1. cubic Fr2CeAgBr6 in Fm-3m, #225: r²SCAN+U electron effective mass 15.00 electron masses
2. monoclinic Rb2TlYF6 in P21/c, #14: r2SCAN meta-GGA calculated least direct gap with spin-orbit coupling 5.20 eV
3. monoclinic RhPt3B2 in Pm, #6: r2SCAN meta-GGA formation energy -0.31 eV per atom
4. tetragonal ZrPt9Al2 in P4/mmm, #123: r2SCAN meta-GGA interband ε2 (3 eV) 18, interband ε2 (5 eV) 8.6